First-principles data

Within r2SCAN+rVV10, Ge3Sb2O9 (space group P6_3/m) is found to have an electrons per atom (filled shells, Ge 4s) of 0.5, a band centre from the valence band top (filled shells, Ge 4s) of -8.33 eV, an electrons per atom (filled shells, Ge 4p) of 1.0, a band centre from the valence band top (filled shells, Ge 4p) of -4.98 eV, an electrons per atom (filled shells, Sb 5s) of 1.6 and a band centre from the valence band top (filled shells, Sb 5s) of -5.56 eV.

Within r2SCAN+rVV10, CdCl6 (space group P-1) is found to have an energy of formation of -0.68 eV per atom.

Within r²SCAN, Y3Mg3PtZn2 (space group P-62m) is found to have a reflectance (450 nm) of 45 %, a reflectance (550 nm) of 66 %, a reflectance (633 nm) of 65 % and a reflectance (650 nm) of 64 %.

Within r2SCAN+rVV10, Na6CaBr8 (space group Fm-3m) is found to have a mean electron mass of 0.34 electron masses.

Within r2SCAN+rVV10, Hg3HfSe2Cl6 (space group P2_1/c) is found to have a hole density of states mass of 3.9 m_e, an effective density of valence states at 300 K of 1.9e+20 per cm³ and a distance to the next valence band of 0.00 eV.

Within r²SCAN, ordered Ba1.5Sr0.5PN3 (space group P-3m1) is found to have a distance to the next valence band of 0.09 eV.

K2FeSe2 (space group Ibam) was studied in HSE06, where its theoretical band gap equals 1.84 eV.

Sr3YFe2O9 (space group P-3m1) was studied in r2SCAN+U, where its mean Bader basin volume (Sr) equals 16.2 Å³, its mean Bader basin volume (Y) equals 11.3 Å³, its mean Bader basin volume (Fe) equals 6.5 Å³ and its mean Bader basin volume (O) equals 12.9 Å³.

Within r2SCAN+rVV10, Au2SbTe2 (space group P-3m1) is found to have a shear modulus of 7.3 GPa, a Young's modulus of 20.6 GPa, a Poisson ratio of 0.41, a density of 10.1 g/cm³, a hydrostatic bulk modulus of 32.9 GPa and a universal anisotropy index of 7.8.

K2CeAlSi4O12 (space group C2/c) was studied in r2SCAN+U, where its nearest neighbours (Si–O) equals 1.60 Å, its nearest neighbours (Al–O) equals 1.73 Å, its nearest neighbours (Ce–O) equals 2.35 Å and its nearest neighbours (K–O) equals 2.76 Å.

Li4Ce3YSe8 (space group R-3m) was studied in r2SCAN shifted to the HSE06 gap, where its refractive index at 589 nm (across c) equals 2.44 and its refractive index at 589 nm (along c) equals 2.32.

Within r2SCAN+rVV10, ordered Fr2Te0.5Se0.5 (space group P4/mmm) is found to have an energy of formation of -1.18 eV per atom.

Within r²SCAN, Ag2AuSb (space group P4/mmm) is found to have a permittivity at 633 nm (ε1) of -12 and a permittivity at 633 nm (ε2) of 21.

Within r²SCAN, CrFe2 (space group P-3m1) is found to have a colour CIELAB (L*) of 80, a colour CIELAB (a*) of 0.00, a colour CIELAB (b*) of -2 and a colour CIELAB (C*) of 2.

Within r²SCAN, CaCu4As2 (space group R-3m) is found to have a plasma frequency of 3.18 eV, a rms Fermi velocity of 5.88 ×10⁵ m/s, a resistivity times mean free path of 29.4 ×10⁻¹⁶ Ω m², a lowest plasma frequency of 2.95 eV, a highest plasma frequency of 3.29 eV and a resistivity times mean free path along best axis of 27.5 ×10⁻¹⁶ Ω m².

Rb4PuO5 (space group I4) was studied in r2SCAN+U, where its volume equals 20.9 Å³ per atom.

Sn3B4O9 (space group P2_1/c) was studied in r2SCAN shifted to the HSE06 gap, where its refractive index at long wavelengths equals 1.91, its electronic permittivity equals 3.66, its refractive index at 589 nm equals 1.97, its birefringence at long wavelengths equals 0.017, its birefringence at 589 nm equals 0.023 and its Abbe number equals 22.

VP (space group I41md) was studied in r²SCAN, where its energy of formation equals -0.89 eV per atom. In experiments on VP (P63/mmc), the formation enthalpy is -1.322 eV/atom (298 K, relative to red phosphorus).

Within r2SCAN+rVV10, Cs2Mg2SnTe4 (space group C2/m) is found to have an electron density of states mass of 1.2 m_e, an effective density of conduction states at 300 K of 3.4e+19 per cm³, a distance to the next conduction band of 0.60 eV, a hole mass of 0.83 m_e, a hole density of states mass of 1.8 m_e and an effective density of valence states at 300 K of 5.9e+19 per cm³.

Within r2SCAN shifted to the HSE06 gap, Sr3GaN3 (space group R3m) is found to have a theoretical onset above band gap of 0.34 eV, an onset of direct absorption at 10 per μm of 3.33 eV, a direct absorption at 589 nm of 0.11 per μm and an efficiency of an ideal solar cell 0.5 μm thick by direct absorption of 14.9 %.

Within HSE06, Ta2NiRuSn2 (space group I-42d) is found to have a theoretical least direct gap of 0.97 eV, a theoretical band gap with spin-orbit coupling of 0.64 eV and a theoretical least direct gap with spin-orbit coupling of 0.93 eV.

Within r²SCAN, NaMnHfS4 (space group Cm) is found to have a net moment of 0.57 μB per atom.

Within r2SCAN+U, MgNiGe2O6 (space group P2_1/c) is found to have an electron mass (normal to the ab plane) of 0.37 m_e, an electron mass (along a) of 0.39 m_e and an electron mass (along b) of 0.39 m_e.

Within r2SCAN+rVV10, C11H4O3S2 (space group P21) is found to have an elastic constant (C11) of 20.4 GPa, an elastic constant (C12) of 9.4 GPa, an elastic constant (C13) of 7.9 GPa, an elastic constant (C22) of 53.8 GPa, an elastic constant (C23) of 10.7 GPa and an elastic constant (C33) of 19.9 GPa.

RbK2Al3F12 (space group R-3m) was studied in r²SCAN, where its mean Bader charge (Rb) equals 0.91 e, its mean Bader charge (K) equals 0.93 e, its mean Bader charge (Al) equals 2.64 e and its mean Bader charge (F) equals -0.89 e.

ScAlB3 (space group Cmcm) was studied in r²SCAN, where its elastic constant (C44) equals 239 GPa, its elastic constant (C55) equals 155 GPa and its elastic constant (C66) equals 180 GPa.

Within r2SCAN+rVV10 shifted to the HSE06 gap, C22H36N4O12 (space group P-1) is found to have a refractive index at 589 nm (at 41° from c) of 1.52, a refractive index at 589 nm (nearly perpendicular to the ac plane) of 1.63 and a refractive index at 589 nm (at 42° from a) of 1.77.

Within r²SCAN, RhIr8 (space group I4/mmm) is found to have an interband ε2 (0.5 eV) of 95, an interband ε2 (0.75 eV) of 62, an interband ε2 (1 eV) of 48, an interband ε2 (1.25 eV) of 39, an interband ε2 (1.5 eV) of 36 and an interband ε2 (2 eV) of 36.

CaAuZnGa2 (space group Imm2) was studied in r²SCAN, where its volume equals 19.6 Å³ per atom.

Within r2SCAN+rVV10, NaLaCdBr6 (space group P-31c) is found to have a volume of 32.2 Å³ per atom.

Within r2SCAN+rVV10, TlMnGeSe3 (space group P2_1/m) is found to have a net moment of 0.00 μB per atom.

Within r²SCAN, La3Mg2Au3Al (space group Amm2) is found to have a field gradient Vzz (Mg) of 0.53 ×10²¹ V/m², a field gradient's asymmetry (Mg) of 0.29, a quadrupole coupling size (Mg) of 2.53 MHz, a highest NQR line (Mg) of 0.748 MHz, a field gradient Vzz (Al) of 0.45 ×10²¹ V/m² and a field gradient's asymmetry (Al) of 0.48.